Simulation summary

hybrid DFT (HSE06) run on rhombohedral graphite (carbon) (R-3m) finished: computed gap between filled and empty levels = 0.033 eV
DFT (r2SCAN) run on CoCuSn2 (P-6m2), Sn_{Cu}^{×}, simulation box of 32 atoms finished: density of states within about 0.4 eV of the Fermi level = 0.665 states/eV per atom